DFT results

rhombohedral AlCuS2 (space group R-3m), on the lattice of ScCuS2
functional: HSE06
mean nearest-neighbor separation: 2.309 Å
average of the 6 shortest interatomic distances from the Al site: 2.539 Å

Mn2AlB2 MAB phase (space group Cmmm), -2.4% biaxial strain in the (100) plane
functional: r²SCAN
net magnetic moment μ: 0.15 μB/atom

rhombohedral RbCl3 (space group R-3m)
functional: DD-r2SCANH
calculated band gap: 6.17 eV

monoclinic InSbSe2 (space group C2/c)
functional: SG4
density of states within about 0.2 eV of the Fermi energy: 0.219 states/eV per atom

cubic LaOs4As12 (space group Im-3), at 9 GPa
functional: PBEsol
volume: 17.4 Å³/atom

orthorhombic Ga2AlSb2As (space group C2221)
functional: PET-MAD-S 1.6 (machine-learned potential)
remark: without LO-TO splitting
highest-frequency Γ mode without LO–TO splitting: 349 1/cm

rhombohedral Ti2Co3Al2 (space group R3m)
functional: SevenNet-l3i5 (machine-learned potential)
formation energy per atom: -0.25 eV atom⁻¹

TiWIr6 (space group P-6m2)
functional: r²SCAN
K_0: 350 GPa

In3Al2Sb3As2 (space group Cm)
functional: PBEsol
remark: doubtful: the gap is so narrow that the bands may be crossed or inverted
calculated band gap: 0.07 eV

monoclinic CaPb3Ge2O8 (space group C2), +1% uniaxial strain along [010]
functional: PBEsol
volume: 15.2 Å³/atom

monoclinic Ga3PAs2 (space group C2/m), C2/m order with 56% unlike pairs
functional: HSE06
calculated band gap: 0.00 eV

orthorhombic Fe2PtPd (space group Pmmm)
functional: RPA@PBEsol
remark: doubtful: it includes the strain energy of another functional's geometry
formation energy per atom: -0.26 eV atom⁻¹

monoclinic TiZrVTe6 (space group Cm), -0.8% biaxial strain in the (001) plane
functional: MS-PBEl
net magnetic moment μ: 0.20 μB/atom

tetragonal ScPd6Te (space group P4/mmm)
functional: r²SCAN
volume: 16.2 Å³/atom

cubic Cr13Sn3 (space group Pm-3m)
functional: PBEsol
remark: doubtful
net magnetic moment μ: 0.38 μB/atom

tetragonal Mg2SnSiN4 (space group I-4)
functional: r²SCAN
directional harmonic mean hole mass ⟨1/m_h*⟩⁻¹: 1.085 mₑ